Computed values

Zr-alloyed anatase TiO$_2$ with 5 Zr on the Ti sublattice per 8 formula units, one quasirandom arrangement, vanishing stress tensor, sp. gr. P2, ideal anatase crystal axes labeled so that a ≤ b by r²SCAN+rVV10 (remark: not checked against measurements; includes local shifts around the defects) -> average polar displacement of Ti along a 0.004 Å, mean Ti polar displacement ⟨u$_b$⟩ 0.004 Å, c component of the average Ti polar displacement 0.000 Å, polarization estimated from nominal ionic charges 0.1 μC cm⁻²
the gas-phase dissociative electron attachment e⁻ + CF3CH2OCF2CHF2 → CHF2CFOCH2CF3 + F⁻, parent molecule: 1,1,2,2-tetrafluoroethyl 2,2,2-trifluoroethyl ether by r²SCAN-D4//ωB97X-D3(BJ) (remark: not checked against measurements) -> thermodynamic threshold energy at 0 K 1.80 eV
free-standing (0001) film of 5 cation layers cut from layered hexagonal (P63/mmc) ZnO, clean slab, indexed to a 3.4 × 3.4 × 4.4 Å bulk cell by one-shot HSE06 on r²SCAN+rVV10 orbitals and geometries (remark: not checked against measurements; the k-mesh can miss a band edge) -> electron affinity from the bulk CBM, averaged over both surfaces 3.95 eV
gas-phase reaction InMe2I → InMe2 + I by a collision-limit estimate on CCSD(T)//PBE0-D3(BJ) (remark: not checked against measurements) -> log10(k∞,max/s⁻¹) at 200 °C -17.4, log10(k∞,max/s⁻¹) at 300 °C -11.4, log10(k∞,max/s⁻¹) at 400 °C -7.2